Simulation summary

Within rev-vdW-DF2 + harmonic transition-state theory, outward diffusion of O at the Rh(110) surface (1.6 O atoms/nm², from its most stable site up to 2.15 Å deep to that on the surface) is found to have a log10 of the rate constant in s⁻¹ (200 °C) of 7.0, a log10 of the rate constant in s⁻¹ (300 °C) of 8.1 and a log10 of the rate constant in s⁻¹ (400 °C) of 8.9.
Within r2SCAN + T-matrix and Boltzmann transport, a Se-on-C substitution in 4H-silicon carbide (space group #186) (4H polytype, C(h) site, q = +2, no phonon-carrier scattering, directionally averaged) (remark: this method missed its lab check on dopants that give free carriers; the defect's scattering is probably a little low) is found to have a threshold defect concentration (lowering the lattice thermal conductivity at 300 K by 10%) of 2.5e+18 cm⁻³ and a threshold defect concentration (lowering the lattice thermal conductivity at 300 K by 50%) of 5.7e+19 cm⁻³.
Within LAK on r2SCAN geometries, an In atom (bonded to 5 O; to 6 O without the defect; 2.60 Å from the defect) at an O vacancy holding one H (charge +1; as H on metal; the missing O was bonded to 3 In and 1 Ga; nearest metals In at 2.1 Å, Ga at 2.1 Å, In at 2.4 Å, In at 2.6 Å and In at 3.3 Å) in In-Ga-O in the amorphous phase (In:Ga at. ratio 2:1) (remark: such values missed their lab check, which had only other elements; a learned potential made the glass) is found to have a quadrupole coupling C_Q of ¹¹⁵In of -206 MHz.
Within HSE06, interstitial Ga in IGZO (InGaZnO4) (space group #10) (Ga and Zn ordered in rows, charge +2, spin 1/2, about Cs symmetry, nucleus: Ga with 5 O at 1.86 to 2.03 Å, 4.85 Å from the atom with the most spin) (remark: this charge is never the stable one) is found to have a quadrupole coupling eQVzz/h of ⁶⁹Ga of -20.1 MHz, a field-gradient asymmetry η of 0.45, a net spin on the atom (in its Voronoi cell) of 0.004 electrons, a net s spin on the atom (in its PAW sphere) of 0.002 electrons, a net p spin on the atom (in its PAW sphere) of 0.001 electrons and a net d spin on the atom (in its PAW sphere) of 0.001 electrons.
Si vacancy in TiSi2 (space group Cmcm) was studied in r2SCAN (remark: this method missed its lab check on diffusion in compounds), where its effective formation energy (stoichiometric crystal at 300 °C) equals 0.90 eV.
Within ωB97M-V/SMD//B3LYP-D4, the aqueous cleavage of the Si-O bond of SiF3-OSO2OH (a cluster model of SiO2 in sulfuric acid) by acid hydrolysis with H3O⁺ (3 further explicit waters, etchant at 1 mol/L, associative path) (remark: this method missed its lab check; probably too high, as the hydronium must stay beside the bond) is found to have an electronic energy of the fourth transition state relative to the separated reactants (Si-O breaks) of -69.9 kJ/mol and an electronic energy of the product complex relative to the separated reactants of -81.6 kJ/mol.
Within ωB97M-V without VV10//ωB97X-D3(BJ), gaseous Al(NCO)3 (name: tris(isocyanato)aluminium) is found to have a dipole moment of 0.02 D.
HfO2 (space group P21/c) (baddeleyite structure, axes a < b < c, β = 100°, in compression along [100], other stresses relaxed) was studied in r2SCAN, where its true compressive stress (at 12% compressive strain) equals 17.6 GPa and its true compressive stress (at 14% compressive strain) equals 17.0 GPa.
One H2 molecule in porous organosilicate glass (SiCOH) with two methyl groups to three Si (modelled as Si27C18O45H54) was studied in transition-state theory on r2SCAN+rVV10 (remark: not checked against measurements; the glass is a bond-switching model; may be far too high, as there is hardly a barrier; uncertain by an order of magnitude or more; a real film may be far more permeable; in some cells a lower path may be missing, or the gas only turns or shifts at the saddle, or the top is approximate, as no saddle converged, or one of the path's saddles is unconfirmed, so the barrier may be too low), where its log10 of the permeability in mol/(m s Pa) (dilute gas, 25 °C, median over 5 cells) equals -11.4, its log10 of the permeability in mol/(m s Pa) (dilute gas, 200 °C, median over 5 cells) equals -11.3 and its log10 of the permeability in mol/(m s Pa) (dilute gas, 400 °C, median over 5 cells) equals -11.2.
InMe3 adsorbed on Ru(0001), with a quarter layer of O in hcp hollows (2×2) (coverage 0.99 per nm², reacted: split into InCH3 (on Ru) and 2 × CH3 (on Ru), 2 In-C bonds opened) was studied in vdW-DF2 (remark: not checked against measurements; other products may be lower), where its reactive adsorption energy from the gas (negative if exothermic) equals -1.85 eV.
gallium nitride (GaN) (space group #186) (wurtzite, [0001] tension at a fixed hydrostatic pressure of 4 GPa, other stress components relaxed, stress and strain relative to the hydrostatic state) was studied in HSE06 on r2SCAN geometries (remark: not checked against measurements), where its ideal tensile strength (estimated at r2SCAN's peak strain) equals 39.9 GPa.
Within PBEsol + harmonic transition-state theory on rescaled r2SCAN geometries and vibrations, interstitial O diffusion in copper dialuminide (CuAl2) (space group #140) (along the slowest direction, in the (001) plane) (remark: not checked against measurements) is found to have a log10 of the diffusivity in m²/s (100 °C) of -30.6, a log10 of the diffusivity in m²/s (400 °C) of -19.4, a log10 of the diffusivity in m²/s (800 °C) of -14.2, an activation energy of diffusion (Arrhenius slope at 400 °C) of 1.86 eV and a log10 of the diffusion prefactor D0 in m²/s (400 °C) of -5.5.